Computed values

[WC] Ga3Al3N5P (Cm): density of states within about 0.4 eV of the Fermi energy = 0.019 states/eV per atom
[GFN1-xTB (tight binding)] niobium tungsten sulfide (NbW3S8) (Pmm2): density of states within about 0.4 eV of the Fermi energy = 0.307 states/eV per atom
[GFN1-xTB (tight binding)] niobium tungsten molybdenum sulfide (NbWMo2S8) (P-6m2) (remark: doubtful: it relaxed to a cell whose proportions differ from the given one's by over 8%): density of states within about 0.4 eV of the Fermi energy = 0.245 states/eV per atom, isotropic shear modulus μ (Hill approximation) = 21.81 GPa, aggregate Young's modulus Y (VRH) = 57.94 GPa, C11 = 154.1 GPa, C12 = 40.38 GPa, C13 = 13.14 GPa
[revTPSS] AuBi intermetallic (P3m1): density of states within about 0.4 eV of the Fermi energy = 0.468 states/eV per atom
[r2SCAN] CoAgNi intermetallic (P3m1) (remark: doubtful): density of states within about 0.4 eV of the Fermi energy = 0.903 states/eV per atom, largest local magnetic moment (spin contribution) = 1.966 μB
[PBEsol] Co2Mg11 intermetallic (I-43m) (remark: doubtful): density of states within about 0.4 eV of the Fermi energy = 0.544 states/eV per atom
[PBEsol] TaNbTiN3 (P-62m): density of states within about 0.4 eV of the Fermi energy = 0.256 states/eV per atom, total-energy difference E − E(ordered P-6) = -3.590 meV atom⁻¹
[PBE] Si3C2Ge (P63mc): density of states within about 0.4 eV of the Fermi energy = 0.230 states/eV per atom
[PBEsol] ruthenium cobalt nickel silicide (RuCo3NiSi10) (Imm2), +1% biaxial strain in the (001) plane: density of states within about 0.4 eV of the Fermi energy = 0.370 states/eV per atom, E_strained − E_unstrained = 2.184 meV atom⁻¹, average in-plane normal stress (+ tensile, − compressive) = 2.601 GPa
[r2SCAN] WSiC2 (Cm), -1.6% biaxial strain in the (001) plane: density of states within about 0.4 eV of the Fermi energy = 0.308 states/eV per atom, E_strained − E_unstrained = 9.871 meV atom⁻¹, average in-plane normal stress (+ tensile, − compressive) = -8.495 GPa
[AM05] TiWAl2Co2 (P-4m2): density of states within about 0.4 eV of the Fermi energy = 0.981 states/eV per atom, largest local magnetic moment (spin contribution) = 0.001 μB
[PBEsol] iridium dioxide (Pa-3): density of states within about 0.4 eV of the Fermi energy = 0.612 states/eV per atom, isotropic shear modulus μ (Hill approximation) = 153.6 GPa, aggregate Young's modulus Y (VRH) = 398.4 GPa, energy difference ΔE vs. the rutile-type polymorph = 74.36 meV atom⁻¹, ν_H = 0.297, longitudinal wave speed c_L in a polycrystal = 6.412 km/s
[r²SCAN+rVV10] tantalum tungsten molybdenum sulfide (TaW2MoS8) (P3m1): density of states within about 0.4 eV of the Fermi energy = 0.166 states/eV per atom
[PBE] Ta4Ru2C3N3 (P-62m), -1.5% biaxial strain in the (10-10) plane (remark: doubtful): density of states within about 0.4 eV of the Fermi energy = 0.541 states/eV per atom
[PBEsol] nickel boride (Ni4B3) (C2/c): density of states within about 0.4 eV of the Fermi energy = 0.410 states/eV per atom
[PBE+D3(BJ)] B8N5P3 (P3m1): density of states within about 0.4 eV of the Fermi energy = 0.131 states/eV per atom
[LAK] hafnium molybdenum germanide (HfMoGe2) (Pmmn), on the lattice of HfTiGe2: density of states within about 0.4 eV of the Fermi energy = 0.566 states/eV per atom
[optB88-vdW] WMo2ReS8 (Pmm2), +0.75% uniaxial strain along [001] (remark: doubtful: the average over energy may be far from the value at the Fermi level itself, and can even change the other way): density of states within about 0.4 eV of the Fermi energy = 0.235 states/eV per atom
[r2SCAN] tantalum niobium carbide (Ta3NbC4) (Fmmm): density of states within about 0.4 eV of the Fermi energy = 0.304 states/eV per atom
[PBEsol] Zr2WMo3N6 (P3m1), -1% biaxial strain in the (11-20) plane: density of states within about 0.4 eV of the Fermi energy = 0.372 states/eV per atom, E_strained − E_unstrained = 4.704 meV atom⁻¹, average in-plane normal stress (+ tensile, − compressive) = -7.063 GPa
[TPSS] hafnium aluminum nitride (Hf4AlN3) (P63/mmc): density of states within about 0.4 eV of the Fermi energy = 0.231 states/eV per atom
[LDA] HfWO4 (P21/c), +1% uniaxial strain along [010]: density of states within about 0.4 eV of the Fermi energy = 0.553 states/eV per atom, E_strained − E_unstrained = 0.355 meV atom⁻¹, uniaxial stress σ (positive in tension) = 1.111 GPa
[PBE] TiMn2 (P63/mmc), +3% uniaxial strain along [1-100]: density of states within about 0.4 eV of the Fermi energy = 1.271 states/eV per atom
[r2SCAN] TaW2Co8Ni (Pmm2): density of states within about 0.4 eV of the Fermi energy = 0.482 states/eV per atom, spin polarization near E_F = -19.86 %, largest local magnetic moment (spin contribution) = 0.669 μB
[r2SCAN] Ti2IrNiSi2 (P21/m): density of states within about 0.4 eV of the Fermi energy = 0.613 states/eV per atom
[GFN1-xTB (tight binding)] tantalum tungsten sulfide (TaW3S8) (Pmm2), -1% biaxial strain in the (010) plane: density of states within about 0.4 eV of the Fermi energy = 0.282 states/eV per atom, E_strained − E_unstrained = 2.347 meV atom⁻¹, average in-plane normal stress (+ tensile, − compressive) = -2.350 GPa
[LDA] C14 SrMg2 (P63/mmc), on the lattice of BaMg2: density of states within about 0.4 eV of the Fermi energy = 0.755 states/eV per atom
[PBE] niobium telluride (Nb3Te4) (P63/m), -1% uniaxial strain along [1-100]: density of states within about 0.4 eV of the Fermi energy = 0.450 states/eV per atom, E_strained − E_unstrained = 0.550 meV atom⁻¹, uniaxial stress σ (positive in tension) = -0.670 GPa
[SCAN] indium copper oxide (In3Cu5O4) (Pm): density of states within about 0.4 eV of the Fermi energy = 0.088 states/eV per atom
[PBE] niobium platinum silicide (NbPt2Si3) (Pmc21): density of states within about 0.4 eV of the Fermi energy = 0.298 states/eV per atom
[revPBE] zirconium cobalt germanide (Zr4Co7Ge6) (Im-3m): density of states within about 0.4 eV of the Fermi energy = 0.551 states/eV per atom
[r2SCAN] thiospinel CuTi2S4 (Fd-3m) (remark: doubtful): density of states within about 0.4 eV of the Fermi energy = 0.456 states/eV per atom